DFT results

| formula | symmetry | method | vibrational Helmholtz free energy at 50 K [meV per atom] | vibrational Helmholtz free energy at 100 K [meV per atom] | vibrational Helmholtz free energy at 200 K [meV per atom] | vibrational Helmholtz free energy at 298 K [meV per atom] | vibrational Helmholtz free energy at 600 K [meV per atom] | vibrational Helmholtz free energy at 1000 K [meV per atom] |
|---|---|---|---|---|---|---|---|---|
| Cd3Zn2TeSe4 | Imm2, orthorhombic | r2SCAN+rVV10 | 23 | 16 | -11 | -49 | -208 | -480 |